- ScMoN2 (Pnma): r²SCAN volume 10.7 Å³ per atom
- tetragonal GeIn₂Te (I-42d): the study of doping limits (r2SCAN, against HSE06's band edges) n-type doping limit below the conduction-band bottom -0.53 eV, p-type doping limit above the valence-band top 0.17 eV, lower doping limit -0.53 eV